DFT results

compound & space group & case & functional & result \\
\hline
Fe$_{8}$H$_{6}$O$_{15}$ & Pm, #6 & - & r2SCAN+U+rVV10 & bulk elastic modulus 136 GPa \\
BaGe$_{2}$Y & P2$_{1}$/c, #14 & spin-restricted & r²SCAN & cell volume per atom 28.2 Å^3/atom \\